formula  case  theory  remark  result
an O vacancy near the interface of amorphous Al2O3 on amorphous InGaZn4O7  2.6 Å into the amorphous InGaZn4O7 from interface 2, at a site bonded to 3 In  TASK  one site in one model; a metastable level in HSE06; the glass itself may hold the carrier; the same calculation in HSE06 missed its lab check  transition level above valence band of amorphous InGaZn4O7 (+1/0) 1.53 eV
Ge(100)-(2×1), with one H on each dimer atom  band of the umbrella of CH3 bonded to N (6 modes per cell) at the reacting site after the step Ge-H* + Hf(NMe2)4 → Ge-Hf(NMe2)3* + HNMe2, 1.3 nm² cell  r2SCAN+rVV10  the product may have lower forms  harmonic wavenumber of the band's lowest mode 1423 cm-1; harmonic wavenumber of the band's highest mode 1456 cm-1; harmonic wavenumber (as seen by a field normal to the surface) 1453 cm-1; harmonic wavenumber (as seen by a field parallel to the surface) 1443 cm-1
bond-breaking step that turns adsorbed AlH(CH3)2Cl into adsorbed Al(CH3)2Cl plus hydrogen adatom on Al/Ir-terminated IrAl(110)  -  RPBE//rev-vdW-DF2  a bond is so stretched that an adsorbate may be little more than its pieces  activation barrier from the adsorbed reactant 0.13 eV
gas-phase dissociative ionization e⁻ + MoCpH(CO) → MoCpH⁺ + CO + 2 e⁻  -  r2SCAN-D4//ωB97X-D3(BJ)  not checked against measurements  thermochemical threshold energy at 0 K 8.34 eV